crystal & space group & case & theory & remark & result \\
\hline
monoclinic hafnium(IV) oxide & No. 14 & Cu dopant on a Hf site (Cu_Hf), μ_tot(q = +1) = 2 μB, μ_tot(q = 0) = 1 μB & HSE & the same atoms are lower as another defect; the spin is unsure & mass-weighted lattice relaxation ΔQ between the +1 and 0 charge states 3.15 amu^½ Å; max. atomic displacement, +1/0 0.18 Å \\
beta-trisilicon tetranitride & No. 176 & antisite Si on the N sublattice (Si_N), 3-coordinate N site, mean N–Si bond length 1.73 Å, spin-only moments 1 μB (charge +2) and 0 μB (charge +1) & HSE & - & mass-weighted lattice relaxation ΔQ between the +2 and +1 charge states 1.16 amu^½ Å; max. atomic displacement, +2/+1 0.11 Å \\
alpha-quartz SiO2 & P3221 & C on O's site, net spin 2 μB at charge 0 and 1 μB at charge -1 & HISS & - & mass-weighted lattice relaxation ΔQ between the 0 and -1 charge states 2.13 amu^½ Å; max. atomic displacement, 0/-1 0.30 Å \\
alpha-Al2O3 & R-3c & Ir on Al's site, net spin 2 μB at charge -2 and 1 μB at charge -3 & HSE & one charge is never the lowest (negative U); the spin is unsure & mass-weighted lattice relaxation ΔQ between the -2 and -3 charge states 11.11 amu^½ Å; max. atomic displacement, -2/-3 0.74 Å \\
indium gallium zinc oxide & No. 10 & antisite Zn on the Ga sublattice (Zn_Ga), ordered cations, spin moment of 1 μB in the 0 charge state and 0 μB in the -1 charge state & HSE & - & mass-weighted lattice relaxation ΔQ between the 0 and -1 charge states 2.64 amu^½ Å; max. atomic displacement, 0/-1 0.13 Å \\
4H-carborundum & No. 186 & Cl dopant on a C site (Cl_C), h configuration on the C sublattice, M(q = 0) = 1 μ_B, M(q = -1) = 0 μ_B & DD-r²SCAN & - & mass-weighted lattice relaxation ΔQ between the 0 and -1 charge states 1.03 amu^½ Å; max. atomic displacement, 0/-1 0.13 Å \\
diamond cubic elemental silicon & - & interstitial Ca atom (Ca_i), μ_tot(q = +1) = 1 μB, μ_tot(q = 0) = 2 μB & DD-r²SCAN & the spin is unsure; depends on the cell's size & mass-weighted lattice relaxation ΔQ between the +1 and 0 charge states 0.47 amu^½ Å; max. atomic displacement, +1/0 0.04 Å \\
wurtzite GaN & P63mc & Au on Ga's site, net spin 1 μB at charge -1 and 0 μB at charge -2 & HSE & - & mass-weighted lattice relaxation ΔQ between the -1 and -2 charge states 2.85 amu^½ Å; max. atomic displacement, -1/-2 0.17 Å \\